Computed values

Within HSE06, sulfur-site oxygen in triclinic Ge4SeS3 (P-1) (an ordered alloy, on the 2i site with 3 Ge neighbours at a mean 2.43 Å) (remark: a charge may not be stable) is found to have an E(0/2-) - E_VBM of 1.53 eV and an E_CBM - E(0/2-) of 0.10 eV. Within r2SCAN, the boron–vacancy complex (B_Si–V_O) in zircon-type hafnium(IV) silicate (charge +1) (remark: such values missed their lab check) is found to have an initial-state O 1s core-level shift ΔEB with respect to the perfect crystal for the atom at 1.5 Å from the defect centre of 0.42 eV, an initial-state chemical shift of the O 1s binding energy with respect to the defect-free host, averaged over 2 atoms located 1.9 Å from the center of the defect of 0.23 eV, an initial-state chemical shift of the O 1s binding energy with respect to the defect-free host, averaged over 2 atoms located 3.0 Å from the center of the defect of 0.34 eV, an initial-state chemical shift of the O 1s binding energy with respect to the defect-free host, averaged over 2 atoms located 3.2 Å from the center of the defect of 0.54 eV, an initial-state O 1s core-level shift ΔEB with respect to the perfect crystal for the atom at 3.3 Å from the defect centre of 0.71 eV and an O 1s BE shift vs. the defect-free crystal in the initial-state approximation (single atom 3.9 Å from the defect centre, 3rd highest in value of 3 environments at this distance) of 0.19 eV. Within r2SCAN, an O atom (bonded to 2 In and 1 Ga; 2.96 Å from the defect) at an O vacancy holding one H (charge -1; as H on metal; the missing O was bonded to 2 In and 1 Ga; nearest metals Ga at 1.6 Å, In at 1.9 Å, In at 2.4 Å, In at 3.1 Å and Ga at 3.1 Å) in amorphous indium gallium oxide with an atomic In:Ga ratio of 2:1 (remark: such values missed their lab check; a learned potential made the glass; metals trap two of the electrons, and in HSE06 such forms are almost never as stable as charge +1) is found to have a ¹⁷O QCC (C_Q) of 5.92 MHz and an electric-field-gradient (EFG) asymmetry η of 0.41. An O atom (bonded to 1 In and 2 Ga; 3.67 Å from the defect) at an O vacancy (charge 0; the missing O was bonded to 1 In and 2 Ga; nearest metals Ga at 1.6 Å, Ga at 1.8 Å, In at 2.5 Å, Ga at 3.0 Å and Zn at 3.2 Å) in amorphous In-Ga-Zn-O (In:Ga:Zn = 1:3:2) was studied in r2SCAN (remark: not checked against measurements; a learned potential made the glass; with the core hole its sign may differ), where its initial-state O 1s core-level binding energy shift relative to the O average in the defect-free film equals -0.08 eV and its O 1s BE shift (initial state only, same atom, defective minus pristine) equals 0.09 eV. Within r²SCAN molecular dynamics, one impact of a neutral 25 eV Ar atom on β-Si3N4(0001) with 6.0 NH2 and 6.0 NH per nm² (incident along the normal, on a line that passes 1.55 Å from H 0.1 Å above the top and 0.40 Å from H 0.8 Å below the top, slab at 0 K) (remark: one trajectory, not a mean) is found to have a final Ek(remaining atoms) at t = 256 fs of 4.69 eV, an end-of-run PE gain (after 256 fs) of 5.06 eV and a final energy loss to the surrounding solid through damping after 256 fs of 10.93 eV. Within HSE06, an O vacancy near the interface of HfO2 on GaN(0001) (1.9 Å into the amorphous HfO2 from interface 2, the N face, (000-1), of GaN against HfO2, at a site bonded to 2 Hf) (remark: one site in one model; one charge is only metastable; the glass itself may hold the carrier; this method missed its lab check) is found to have a Fermi level position above the GaN VBM where the stable charge state changes between -1 and -2 of 3.85 eV, a trap level (-1/-2) below EC of GaN of -0.64 eV, a -1/-2 CTL referenced to the VBM of amorphous HfO2 of 4.63 eV and an EC − Et (-1/-2, a-HfO2) of 0.93 eV. Within RPBE, Au in the Mo Σ17 (530)[001] symmetric tilt GB (bcc) (one solute atom per 0.87 nm²) (remark: only its sign in r2SCAN was checked against measurements) is found to have a Rice-Wang embrittlement energy per solute atom, signed negative for embrittlers and positive for cohesion enhancers, solute at its lowest-energy site on either fracture surface of -1.50 eV. The recoil ejection of Hf from the surface of pristine (100) facet of HfN (kick along the outward normal to the Hf atom, which has 5 Hf-N bonds to the surface and lies 0.14 Å below the highest atom, 0.82 nm² cell at 0 K, one trajectory after a recoil of 10.5 eV) was studied in r²SCAN molecular dynamics, where its restoring force on the hafnium atom at t = 16.08 fs equals 2.19 eV/Å, its restoring force on the hafnium atom at t = 32.89 fs equals 4.30 eV/Å, its restoring force on the hafnium atom at t = 49.74 fs equals 5.72 eV/Å, its restoring force on the hafnium atom at t = 72.19 fs equals 3.49 eV/Å, its restoring force on the hafnium atom at t = 103.07 fs equals 1.46 eV/Å and its restoring force on the hafnium atom at t = 136.75 fs equals 1.26 eV/Å. Within PBE0-D3(BJ)//ωB97X-D3(BJ), the gas-phase dissociative electron attachment e⁻ + GeCpCl3 → GeCpCl2⁻ + Cl (remark: not checked against measurements) is found to have a thermochemical threshold Eth(0 K) of 0.50 eV. Within r2SCAN, a Zn atom (bonded to 4 O at 1.89 to 2.25 Å) in amorphous gallium zinc oxide with an atomic Ga:Zn ratio of 2:1 (defect-free, quenched sample 7) (remark: such values missed their lab check; a learned potential made the glass) is found to have a ⁶⁷Zn NMR quadrupolar coupling parameter C_Q of 41.7 MHz and an electric-field-gradient (EFG) asymmetry η of 0.60. Within optB88-vdW//rev-vdW-DF2, the reaction Al(EtCp)Cl* → AlCl* + (EtCp)* on Al-terminated Ni2Al3(10-11) (remark: this method puts whole depositions too far uphill) is found to have a reaction energy E_rxn, non-interacting separate adsorbates of -0.68 eV. Within LAK on r²SCAN geometries, an In atom (bonded to 5 O; 3.35 Å from the defect) at interstitial H (charge +1; as a hydroxyl; nearest metals Ga at 2.5 Å, In at 2.6 Å, In at 2.6 Å, In at 2.8 Å and Zn at 3.2 Å) in amorphous In-Ga-Zn-O (In:Ga:Zn = 2:3:1) (remark: such values missed their lab check, which had only other elements; a learned potential made the glass; includes a lasting rearrangement of the glass) is found to have a ¹¹⁵In quadrupole coupling C_Q (eQV_zz/h) of 255 MHz. perovskite BaZrO3 with 1 Ba replaced by La and 1 O by N in a supercell of 8 formula units (lowest arrangement found, stress-free, space group P1, pseudocubic axes a ≤ b ≤ c) was studied in PBEsol (remark: not checked against measurements; functionals disagree on whether it's polar; the cell is polar, so this may be a frozen ferroelectric's response; includes local shifts around the defects), where its polarization estimated from nominal ionic charges equals 6.1 μC/cm². the aqueous cleavage of the Ge-Ge bond of Ge(OGeH3)3-GeH3 (a cluster model of germanium under its native oxide) by HF (3 further explicit waters, etchant at 1 mol/L, associative path) was studied in ωB97M-V/SMD//B3LYP-D4 (remark: this method missed its lab check), where its G(reactant complex) − G(separated reactants) at 25 °C equals 17.8 kJ/mol, its free energy of activation from the separated reactants to the first transition state at 25 °C (Ge–F bond formation with 2 hydrogen transfers) equals 51.7 kJ/mol, its ΔG for forming the first intermediate, an adduct, from the separate reactants at 25 °C equals 50.5 kJ/mol, its free energy of the Ge–Ge cleavage transition state TS2 at 25 °C relative to the reactants at infinite separation equals 156.8 kJ/mol, its ΔG of the second intermediate vs. separated reactants (bond broken, new group bound to the center, 25 °C) equals 140.3 kJ/mol and its G_rel of the 3rd TS (2 H transfers, T = 25 °C, separated reactants as reference) equals 141.2 kJ/mol. Within PBEsol (partly with r²SCAN force constants) + T-matrix and Boltzmann transport, aluminum-site cobalt in aluminium nitride (AlN) (charge +1, 5 unpaired electrons, no free-carrier scattering, 1e20 defects/cm³) (remark: the same calculation in r2SCAN missed its lab check on dopants that give free carriers; leaves out scattering by the defect's spin or reorientation) is found to have a mean phonon-defect scattering rate at 2 THz (mass perturbation only) of 0.21 ns⁻¹, a mean phonon-defect scattering rate at 3 THz (mass perturbation only) of 1.3 ns⁻¹, a mean phonon-defect scattering rate at 4 THz (mass perturbation only) of 6.1 ns⁻¹, a mean phonon-defect scattering rate at 6 THz (mass perturbation only) of 88 ns⁻¹, a mean phonon-defect scattering rate at 8 THz (mass perturbation only) of 50 ns⁻¹ and a mean phonon-defect scattering rate at 12 THz (mass perturbation only) of 40 ns⁻¹. Within HSE06, the molybdenum–nitrogen complex (Mo_In–N_O) in bixbyite diindium trioxide (charge +1, spin 1/2, on the In site with 6 O at a mean 2.19 Å, about C1 symmetry, nucleus: In with 6 O at 2.17 to 2.25 Å, 3.44 Å from the atom with the most spin) is found to have an indium-115 quadrupole coupling constant eQV_zz/h of 175 MHz, an EFG asymmetry (Vxx − Vyy)/Vzz of 0.30, an integrated spin magnetization in the atom's Voronoi volume of 0.002 electrons, a PAW-sphere s spin population of the atom of 0.002 electrons and an atomic p spin population ρp (PAW sphere) of 0.001 electrons. Within PBEsol, hexagonal IrAl3 (P63/mmc) (Na3As-type structure, in shear on (11-20) along [1-100], other stresses relaxed) (remark: not checked against measurements) is found to have a γ_eng at τ_peak of 17.5 %. Within RPBE on r²SCAN geometries, aluminum-site yttrium in cubic OsAl (Pm-3m) (remark: not checked against measurements) is found to have an Y impurity formation energy, referenced to bulk Y and bulk Al of 1.98 eV. the reaction Cu(hfac)(cod)* → Cu(CF3C(O)CC(CF3)O)(cod)* + H* on Al-terminated θ-CuAl2(001) precovered with 3.8 CH3 per nm² (1.83 nm² cell, cod: 1,5-cyclooctadiene, hfac: hexafluoroacetylacetonate) was studied in rev-vdW-DF2 (remark: this method missed its lab check on clean surfaces' barriers; the surface itself rearranges; a bond is so stretched that an adsorbate may be little more than its pieces; an adsorbed state may be short-lived; it may split as it lands; the search may have missed a lower arrangement of the layer), where its forward barrier Ea,fwd, referenced to the adsorbed reactant equals 2.51 eV. F on O's site next to a vacancy of O in α-Al2O3 (R-3c) (net spin 1 μB at charge +2 and 0 μB at charge +1) was studied in HSE06 + one-dimensional multiphonon theory (remark: the pair isn't bound at some charges; other routes probably dominate; such values missed their lab check badly, and real capture can be far faster), where its electron capture cross-section σn at 300 K via direct multiphonon emission, defect charge q = +2 before capture equals 7.3e-23 cm², its electron capture cross-section σn at 150 K via direct multiphonon emission, defect charge q = +2 before capture equals 3e-23 cm², its electron capture cross-section σn at 450 K via direct multiphonon emission, defect charge q = +2 before capture equals 4.9e-22 cm², its electron capture coefficient Cn at 300 K by direct multiphonon capture, initial charge state +2 equals 1.4e-15 cm³/s and its Eσ for electron capture near 300 K, initial charge state q = +2 equals 0.09 eV. Within PW6B95-D3(BJ)//ωB97X-D3(BJ), the gas-phase ligand exchange Al(CH3)2Cl + BBr3 → Al(CH3)BrCl + BBr2CH3 (remark: not checked against measurements) is found to have a singlet TS enthalpy relative to isolated reactants (T = 298 K) of 6.5 kJ/mol. Within r²SCAN+rVV10 on r²SCAN geometries, interstitially incorporated Rh in amorphous SnO2 (Fermi level at mid-gap) (remark: not checked against measurements; a learned potential made the glass; charge or spin leaves the guest in some cells) is found to have a most stable charge state of 3 e. Within r2SCAN, the fluorine–phosphorus complex (F_S–P_S) in 2H-moly disulfide (2H polytype, at the measured lattice, charge 0) (remark: such values missed their lab check, which had only other elements) is found to have an initial-state chemical shift of the molybdenum 3d binding energy, referenced to the perfect lattice, for the atom with the higher value of 2 distinct kinds lying 3.6 Å from the centre of the defect of 0.35 eV, an initial-state chemical shift of the S 2p binding energy with respect to the defect-free host, averaged over 2 atoms located 4.1 Å from the center of the defect of 0.09 eV, an initial-state chemical shift of the S 2p binding energy with respect to the defect-free host, averaged over 2 atoms located 4.2 Å from the center of the defect of -0.07 eV, an initial-state S 2p core-level shift ΔEB with respect to the perfect crystal for the atom at 4.7 Å from the defect centre of 0.08 eV, an initial-state chemical shift of the S 2p binding energy with respect to the defect-free host, averaged over 2 atoms located 5.1 Å from the center of the defect of 0.17 eV and an initial-state S 2p core-level shift ΔEB with respect to the perfect crystal for the atom at 5.2 Å from the defect centre of -0.12 eV. Within LDA on r²SCAN+rVV10 geometries, a shorted capacitor of wurtzite Zn0.67Mg0.33O (0001) between Cu(111) electrodes (8 cation planes thick, ordered alloy with zigzag chains of the rarer cation, fcc Cu strained to fit the film, abrupt single-domain model) (remark: the same calculation in HSE06 missed its lab check; a band edge is near the Fermi level in r2SCAN+rVV10, so carriers may spill into the film) is found to have a φBn at the interface where P points from the electrode into the film of -0.06 eV, a conduction-band offset from the electrode Fermi level (P toward the interface) of 0.21 eV, a p-type Schottky barrier with polarisation pointing away from the interface of 1.71 eV and a Φp (P pointing toward the interface) of 1.45 eV. Within rev-vdW-DF2, I-precovered Ir(111) (5.8 I per nm²) with adsorbed HI (1.03 nm² cell) is found to have a net Bader charge of the adsorbate of -0.34 e, a change in work function due to adsorption of 0.60 eV and a highest harmonic vibrational frequency of the adsorbate of 1223 cm^-1. the transition state of the gas-phase reaction RuCp2 + Si(OCH3)(OSiH3)3 → Ru(CH3O)Cp + Si(OSiH3)3(cyclo[CHCHCHCHCH]) (singlet path, step 2 of 2; second reactant: a molecular model of a methoxy group; surface modeled: silica) was studied in ωB97X-D3(BJ) (remark: another of the model's groups binds in the highest saddle, which may lie too low), where its imaginary-mode wavenumber (magnitude) equals 172 cm^-1, its additional inter-reactant Ru–O bond distance equals 2.18 Å, its Mayer bond order of the additional Ru–O bond between the two reactants equals 0.26, its additional inter-reactant C–Si bond distance equals 2.20 Å, its Mayer bond order of the additional C–Si bond between the two reactants equals 0.45 and its total Hirshfeld charge of the reactant 1 fragment equals 0.29 e. A vacancy of Ge in α-quartz GeO2 (P3121) (net spin 1 μB at charge -1 and 0 μB at charge -2, in a metastable form at charge -1) was studied in DD-r²SCAN (remark: one charge is never the lowest (negative U); such values missed their lab check), where its vertical emission energy for radiative electron capture at charge state -1 equals 1.06 eV, its vertical electron photoionization energy of the defect in charge state -2 equals 5.33 eV, its vertical emission energy for radiative hole capture at charge state -2 equals 2.50 eV and its optical ionization energy (vertical) for hole detrapping from charge -1 equals 6.76 eV. One CO2 molecule in amorphous GeSe2 network (at one cell's lowest site, centred 3.47 Å from the nearest atom of the undisturbed glass, closest contact O to Se 3.31 Å, at rest) was studied in r²SCAN+rVV10 (remark: a learned potential made the glass), where its net charge of the molecule from Bader analysis equals -0.07 e, its max. bond length (molecule) equals 1.171 Å, its max. glass-atom displacement equals 0.06 Å and its host strain energy equals 0.01 eV. Within r²SCAN+rVV10//rev-vdW-DF2, the reaction AlBrCl2* → AlCl2* + Br* on Al-terminated D023-ZrAl3(110) (remark: the same calculation in rev-vdW-DF2 missed its lab check) is found to have a forward barrier Ea,fwd, referenced to the adsorbed reactant of 0.09 eV and a transition-state energy referenced to the vapor-phase reactant of -2.27 eV. Within HSE06 ΔSCF on r²SCAN+rVV10 geometries, a C atom (in C3H9Si; bonded to 3 H and Si; C-Si 1.86 Å; one of 2 alike) of reacted SiHMe3 (split into C3H9Si (on Hf and O) and H (on Hf)) on HfO2(001) (monoclinic, clean surface) (coverage 0.95 per nm²) (remark: its lab check passed, but had no case like this; the surface is metastable, as it has a lower form; other products may be lower) is found to have a C 1s BE (vs. E_vac of the adsorbate-free surface, one-point calibration to experiment) of 289.68 eV. Within r²SCAN+rVV10, HfO2:Y (Pca2₁, 6.25% cation-site substitution, 1.56% of O sites vacant for charge balance) ((001) film at +1% biaxial strain, one quasi-random Hf30Y2O63 cell, lowest unconstrained path found for polarization reversal in 32 formula units) is found to have a saddle-point volume per cation site of 34.16 Å3 and a theoretical band gap (at the transition state) of 4.2 eV. Within DD-r²SCAN, the magnesium–vacancy complex (Mg_Si–V_O) in α-quartz silicon(IV) oxide (P3221) (net spin 1 μB at charge -1 and 0 μB at charge -2, in a metastable form at charge -2) (remark: such values missed their lab check) is found to have a vertical emission energy for radiative electron capture at charge state -1 of 1.33 eV, a vertical electron photoionization energy of the defect in charge state -2 of 5.12 eV, a vertical emission energy for radiative hole capture at charge state -2 of 5.46 eV and an optical ionization energy (vertical) for hole detrapping from charge -1 of 9.25 eV.